Simulation summary

When rhombohedral molybdenum disulfide is calculated with r²SCAN+rVV10, the computed direct band gap is 1.79 eV.